Computed values

Ta2Nb3In (P4/mmm) by r2SCAN (remark: metallic, and in good metals electrons carry most of the heat) -> bulk/shear modulus ratio 3.03, longitudinal acoustic velocity 4.63 km s⁻¹, transverse sound velocity 2.21 km s⁻¹, mean sound velocity vm 2.49 km s⁻¹, θD 280 K, minimum lattice thermal conductivity 0.72 W/m·K
SrAg4Ga (Cmmm) by r2SCAN (remark: metallic, and in good metals electrons carry most of the heat) -> bulk/shear modulus ratio 2.60, longitudinal acoustic velocity 3.70 km s⁻¹, transverse sound velocity 1.87 km s⁻¹, mean sound velocity vm 2.09 km s⁻¹, θD 226 K, minimum lattice thermal conductivity 0.54 W/m·K
Ba2Sc2Si2O (I4/mmm) by r2SCAN+rVV10 (remark: metallic, and in good metals electrons carry most of the heat) -> bulk/shear modulus ratio 1.30, longitudinal acoustic velocity 4.63 km s⁻¹, transverse sound velocity 2.85 km s⁻¹, mean sound velocity vm 3.14 km s⁻¹, θD 323 K, minimum lattice thermal conductivity 0.69 W/m·K
SrCu4Au3O12 (Im-3) by r2SCAN (remark: metallic, and in good metals electrons carry most of the heat) -> bulk/shear modulus ratio 2.17, longitudinal acoustic velocity 5.76 km s⁻¹, transverse sound velocity 3.08 km s⁻¹, mean sound velocity vm 3.44 km s⁻¹, θD 467 K, minimum lattice thermal conductivity 1.4 W/m·K
RuSi64 (P-43m) by r2SCAN -> bulk/shear modulus ratio 1.47, longitudinal acoustic velocity 8.73 km s⁻¹, transverse sound velocity 5.21 km s⁻¹, mean sound velocity vm 5.77 km s⁻¹, θD 634 K, minimum lattice thermal conductivity 1.5 W/m·K
ZrTi2Mn (Immm) by r2SCAN (remark: metallic, and in good metals electrons carry most of the heat) -> bulk/shear modulus ratio 2.09, longitudinal acoustic velocity 6.02 km s⁻¹, transverse sound velocity 3.25 km s⁻¹, mean sound velocity vm 3.63 km s⁻¹, θD 423 K, minimum lattice thermal conductivity 1.1 W/m·K
TiPdAl5 (P4/mmm) by r2SCAN (remark: metallic, and in good metals electrons carry most of the heat) -> bulk/shear modulus ratio 1.93, longitudinal acoustic velocity 6.87 km s⁻¹, transverse sound velocity 3.80 km s⁻¹, mean sound velocity vm 4.23 km s⁻¹, θD 498 K, minimum lattice thermal conductivity 1.3 W/m·K
La3YNi8 (R3m) by r2SCAN (remark: metallic, and in good metals electrons carry most of the heat) -> bulk/shear modulus ratio 3.23, longitudinal acoustic velocity 4.37 km s⁻¹, transverse sound velocity 2.04 km s⁻¹, mean sound velocity vm 2.30 km s⁻¹, θD 272 K, minimum lattice thermal conductivity 0.74 W/m·K
RhZr3S6 (R-3) by r2SCAN (remark: metallic, and in good metals electrons carry most of the heat) -> bulk/shear modulus ratio 1.56, longitudinal acoustic velocity 5.36 km s⁻¹, transverse sound velocity 3.15 km s⁻¹, mean sound velocity vm 3.50 km s⁻¹, θD 384 K, minimum lattice thermal conductivity 0.89 W/m·K
Y2Zn4Ga3Al (P-4m2) by r2SCAN (remark: metallic, and in good metals electrons carry most of the heat) -> bulk/shear modulus ratio 1.57, longitudinal acoustic velocity 5.11 km s⁻¹, transverse sound velocity 3.00 km s⁻¹, mean sound velocity vm 3.32 km s⁻¹, θD 378 K, minimum lattice thermal conductivity 0.90 W/m·K
double perovskite NaLa2RuO6 by r2SCAN -> bulk/shear modulus ratio 2.09, longitudinal acoustic velocity 5.52 km s⁻¹, transverse sound velocity 2.99 km s⁻¹, mean sound velocity vm 3.33 km s⁻¹, θD 419 K, minimum lattice thermal conductivity 1.1 W/m·K
WPdPt2 (P4/mmm) by r2SCAN (remark: metallic, and in good metals electrons carry most of the heat) -> bulk/shear modulus ratio 2.58, longitudinal acoustic velocity 4.53 km s⁻¹, transverse sound velocity 2.29 km s⁻¹, mean sound velocity vm 2.56 km s⁻¹, θD 308 K, minimum lattice thermal conductivity 0.82 W/m·K